When IrC<sub>3</sub>O<sub>3</sub>Cl (Pma2) is calculated with rev-vdW-DF2, the density is 3.71 g/cm³ and the energy above competing phases is 176 meV/atom.
When KNaNb<sub>2</sub>O<sub>4</sub> (P-3m1) (temperature: 300) is calculated with Boltzmann equation in PET-MAD, on a structure that the potential relaxed and DFT didn't, the share of the lattice thermal conductivity that is tunnelling between modes at 300 K by the Boltzmann equation in a learned potential is 0.60 %, the share of the heat-carrying phonons' scattering that is by four-phonon collisions at 300 K by the Boltzmann equation in a learned potential is 10.0 %, the free path beyond which half of the heat is carried at 300 K by the Boltzmann equation in a learned potential is 35.8 nm, the lattice thermal conductivity along a at 300 K by the Boltzmann equation in a learned potential is 33.70 W/(m K), the lattice thermal conductivity along b at 300 K by the Boltzmann equation in a learned potential is 33.70 W/(m K) and the lattice thermal conductivity along c at 300 K by the Boltzmann equation in a learned potential is 6.78 W/(m K).
When iridium sesquisulfide (Pbcn) (temperature: 300) is calculated with hybrid DFT (HSE06), the lattice thermal conductivity along c at 300 K by the Boltzmann equation in HSE06 is 43.23 W/(m K).
When ZnBeTe2 (P-4m2) is calculated with hybrid DFT (HSE06), the calculated band gap is 2.46 eV.